HSE06@PBE run on InBPAs in Pmn21 finished: computed band gap = 0.88 eV
DSH run on C8H26Al2N4 in P-1, at p = 1.5 GPa finished: computed band gap = 6.97 eV
HSE12s run on Sc4Co2Sn5 in C2/m, in the unit cell of Y4Co2Sn5 finished: computed band gap = 0.00 eV
HSE run on Ag2CeN2 in P-3m1 (remark: doubtful) finished: computed band gap = 0.45 eV
GGA-PBEsol run on CBr2S4 in Pna21 finished: computed band gap = 1.54 eV
SCAN+rVV10 run on ordered ZrMo1.5W0.5O8 in P1, (001)-plane biaxial strain: +1% finished: computed band gap = 3.35 eV
HSEsol run on Ru3Co2 in I4/mmm finished: computed band gap = 0.00 eV
SOGGA11 run on GaBr2 in C2/m finished: computed band gap = 2.99 eV
WC run on Mn2PdNiSb2 in R3m, (0001)-plane biaxial strain: +2% finished: computed band gap = 0.00 eV
r²SCAN run on Nb5VRhNi in Pmm2 finished: computed band gap = 0.00 eV
rSCAN run on HgCd4S5 in I-4 finished: computed band gap = 1.13 eV
GGA-PBEsol run on Ag2CuAl4 in R-3m finished: computed band gap = 0.00 eV
HSE run on Ag3Pd2Sn in C2, at 2.5 GPa finished: computed band gap = 0.00 eV
HSE12s run on BaS6 in C2/c finished: computed band gap = 1.82 eV
HSE run on ordered Hg0.25Cd0.75Se0.5Te0.5 in R3m, (10-10)-plane biaxial strain: -2% finished: computed band gap = 0.61 eV
r²SCAN-L run on BaMn2NP in Cmcm (remark: not the ground state) finished: computed band gap = 0.00 eV
GGA-PBEsol run on PtPdSi2 in Pmc21 finished: computed band gap = 0.00 eV
HSE run on Ru2NiSn in P4/mmm finished: computed band gap = 0.00 eV
HSE run on Cd5Hg2STe6 in Cm finished: computed band gap = 0.99 eV
HSE run on C4H7I2NTe2 in Cc, uniaxially strained by +3.6% along [001], zero transverse strain finished: computed band gap = 2.78 eV
HLE17 run on Sn3HfS3Se5 in P3m1, (0001)-plane biaxial strain: +1% finished: computed band gap = 1.09 eV
GGA-PBEsol run on PdCu2Te6 in P-31m, (0001)-plane biaxial strain: +1% finished: computed band gap = 0.00 eV
LDA run on CrRh2Se4 in C2/m, ferromagnetic alignment finished: computed band gap = 0.00 eV
HSE run on Nb5V2 in R-3m finished: computed band gap = 0.00 eV